DFT results

DFT-HSE06 run on normal Si-Si bond close to the SiO2/Si0.75Ge0.25(001) interface, with the Si0.75Ge0.25 relaxed, 0.7 Å into the Si0.75Ge0.25 from interface 2, at a site bonded to 1 O + 3 Si (remark: one site in one model; shallow levels aren't counted) finished: stable charge across the gap of Si0.75Ge0.25 = 0.00 e